DFT results

When zinc blende AlN co-doped with 16.7% Zn and 16.7% Ge on the cation sites (stress-free, one quasi-random Al32Zn8Ge8N48 cell) is calculated with PBEsol (remark: not checked against measurements), the energy relative to the wurtzite phase is -2.3 meV per formula unit.